- BaLaPSe (R3m): r2SCAN directionally averaged hole effective mass (harmonic mean) 0.624 m_0